First-principles data

When ZrSiSb (#129) is calculated with DFT-r2SCAN, the d_NN(Si–Si) is 2.65 angstrom, the Zr–Si nearest-neighbor distance is 2.83 angstrom and the Zr–Sb nearest-neighbor distance is 2.95 angstrom.
When GaCr3N2 (#63) is calculated with DFT-r2SCAN (remark: metallic, and in good metals electrons carry most of the heat), the bulk/shear modulus ratio is 1.36, the longitudinal sound velocity is 7.29 km/s, the S-wave velocity V_S is 4.44 km/s, the average sound speed v_avg is 4.91 km/s, the Debye temperature T_D is 661 K and the minimum lattice contribution to the thermal conductivity is 1.8 W m⁻¹ K⁻¹.
We ran r2SCAN+rVV10 on the 119Sn nuclear gamma resonance (NGR) spectrum of Sn4Sb3 (#166) and found that its average Mössbauer isomer shift (IS) referenced to CaSnO3 or SnO2 is 2.69 mm/s.
When Sc3Ir2Ga4 (#12) is calculated with DFT-r2SCAN, the C11 is 195 GPa, the C12 is 66.0 GPa, the C13 is 91.1 GPa, the C22 is 229 GPa, the C23 is 117 GPa and the C33 is 180 GPa.
We ran DFT-r2SCAN on Zr4SiC2Sb (#187) and found that its occupied Sb 5s band center relative to the Fermi level is -10.07 eV, its number of electrons in occupied 5p states per Sb atom is 3.5 and its occupied Sb 5p band center relative to the Fermi level is -3.62 eV.
We ran DFT-r2SCAN on Rb2Rh3S4 (#69) and found that its Rh–S nearest-neighbor distance is 2.33 angstrom and its Rb–S nearest-neighbor distance is 3.49 angstrom.
When Na2Pd6P (#225) is calculated with DFT-r2SCAN, the interband contribution to ε_2 at 0.5 eV is 33, the interband contribution to ε_2 at 0.75 eV is 39, the interband contribution to ε_2 at 1 eV is 58, the interband contribution to ε_2 at 1.25 eV is 25, the interband contribution to ε_2 at 1.5 eV is 18 and the interband contribution to ε_2 at 2 eV is 8.9.
When Na3Mg2P5O16 (#13) is calculated with DFT-HSE06, the calculated lowest direct bandgap is 7.00 eV and the calculated energy gap including spin-orbit interaction is 6.76 eV.